DFT results

Nb1 Ni1 [Fd-3m], (111) surface, non-spin-polarized by DFT (r2SCAN) => surface energy 2.54 J/m²
As1 B1 Zr2 [P63/mmc], (20-21) surface by DFT (r2SCAN) => surface energy 1.79 J/m²
PbSb2O6-type SrSb2O6 [P-31m], (11-22) surface by DFT (r2SCAN) => surface energy 1.08 J/m²
SnGe [P63mc], (21-30) surface by DFT (r2SCAN) => surface energy 0.74 J/m²
Mg3 Mo1 O6 [R3], (10-14) surface by DFT (r2SCAN) (remark: may be polar) => surface energy 1.18 J/m²
Cs1 F3 Pb1 [Amm2], (122) surface by r²SCAN+rVV10 => surface energy 0.22 J/m²
Be1 Ga4 Mn2 Mo3 O16 Zn1 [P3m1], (0001) surface by DFT (r2SCAN) (remark: may be polar) => surface energy 1.06 J/m²
Ni5Be4Si2 [P-3m1], (11-20) surface, no spin by DFT (r2SCAN) => surface energy 2.10 J/m²
CsRu(CN)3 [I-43m], (110) surface by r²SCAN+rVV10 => surface energy 0.86 J/m²
Mo1 O9 Te3 [P31c], (10-12) surface by r²SCAN+rVV10 => surface energy 0.54 J/m²
Al3 Cd1 Sb4 [I-42m], (101) surface by DFT (r2SCAN) => surface energy 0.50 J/m²
LaYO2Te [I4mm], (103) surface by DFT (r2SCAN) => surface energy 0.73 J/m²
O6 Sr1 V2 [Pnma], (010) surface by DFT (r2SCAN) => surface energy 0.63 J/m²
Br1 F1 Sn1 [Pna21], (010) surface by DFT (r2SCAN) => surface energy 0.06 J/m²
Co1 Ni1 Si4 [R-3m], (11-20) surface, non-spin-polarized by DFT (r2SCAN) => surface energy 1.73 J/m²
In2 Mg2 Pd1 Rh1 [P-4m2], (112) surface by DFT (r2SCAN) => surface energy 1.08 J/m²
HfGe2N4 [P4122], (111) surface by DFT (r2SCAN) => surface energy 1.52 J/m²
Ca1 Ge1 Se2 [Pm], (110) surface by r²SCAN+rVV10 => surface energy 0.43 J/m²
Sc6SiN4 [I4/mmm], (114) surface by DFT-PBEsol => surface energy 1.40 J/m²
Ag1 Bi2 Se4 Tl1 [R-3m], (0001) surface by r²SCAN+rVV10 (remark: may be polar) => surface energy 0.51 J/m²
Sr4Ta3VO12 [P4/mnc], (201) surface by DFT (r2SCAN) => surface energy 1.30 J/m²
ε-Ni3N, (10-11) surface, non-spin-polarized by DFT (r2SCAN) => surface energy 1.77 J/m²
Ag2 Pd1 Pt1 S4 [C2/m], (20-1) surface by DFT (r2SCAN) (remark: may be polar) => surface energy 0.61 J/m²
Mg2 N1 Na2 [R-3m], (0001) surface by DFT (r2SCAN) => surface energy 0.33 J/m²
S2 Te7 [C2], (110) surface by r²SCAN+rVV10 => surface energy 0.23 J/m²
NaGeTe2 [P2/c], (100) surface by r²SCAN+rVV10 (remark: may be polar) => surface energy 0.47 J/m²
As3 S3 Se1 Si3 W2 [P-6], (0001) surface by r²SCAN+D4 => surface energy 0.12 J/m²
Ag2GeTe3 [Cc], (20-1) surface by r²SCAN+rVV10 (remark: may be polar) => surface energy 0.44 J/m²
Ag3 Ge3 P6 Si1 Sn1 [Cm], (10-1) surface by r²SCAN+rVV10 (remark: may be polar) => surface energy 1.10 J/m²
Ag4 Ca1 Mg8 [I4/mmm], (001) surface by DFT (r2SCAN) => surface energy 0.90 J/m²
V1 W1 [Pm-3m], (211) surface by DFT (r2SCAN) => surface energy 3.43 J/m²
Tc1 W1 [P42/mmc], (221) surface by DFT (r2SCAN) => surface energy 3.23 J/m²